Calculated properties

* α-cristobalite SiO2(101) with 4.9 single silanols per nm², O atom (in C9H17N2O3Ti; bonded to 2 O) of the adsorbed product of the step O-Ti(C5H5)(NMe2)2* + O3 → O-Ti(NMe2)2(C5H5O3)* (earlier: TiCp(NMe2)3 binds at O-H and loses NMe2 as HNMe2), coverage 0.61 per nm²: r²SCAN on r²SCAN+rVV10 geometries (remark: the product may have lower forms) initial-state Bader charge of O (no core hole) -0.06 e
* clean monoclinic HfO2(001) slab, surface O atom (bonded to 2 Hf, and to C of the adsorbate; level with the adsorbate-free surface's top heavy atom) beside intact adsorbed C2H4, at a coverage of 0.95/nm²: r²SCAN on r²SCAN+rVV10 geometries (remark: the surface is metastable, as it has a lower form; a bond of the surface opens) initial-state Bader charge of O (no core hole) -1.25 e, Bader charge on core-ionised O, counting the hole's positive charge -0.74 e